| Crystal | Theory | Remark | Binding energy of the free neutral atom to the sheet (positive if bound) [eV] |
|---|---|---|---|
| single Sb adatom on a freestanding 1T-ZrS2 monolayer | r2SCAN+rVV10 | not checked against measurements | 0.84 |
| isolated rhenium adatom on an unsupported 2H-MoS2 monolayer | rev-vdW-DF2 | the same atoms are lower as another defect; not checked against measurements | 2.36 |
| H adsorbed on free-standing single-layer WSi2N4 | rev-vdW-DF2 | not checked against measurements | 0.94 |
| isolated fluorine adatom on an unsupported 2H-WTe2 monolayer | rev-vdW-DF2 | a carrier spreads over the cell; its spin or shape changed in this method; not checked against measurements | 2.61 |
| adatom of Ni on the S face of free-standing Janus 2H-MoSSe monolayer | r2SCAN+rVV10 | not checked against measurements | 3.34 |
| an adatom of H on free-standing monolayer WSe2 (2H) under 2% biaxial compression | HSE06 | the same atoms are lower as another defect; not checked against measurements | 0.21 |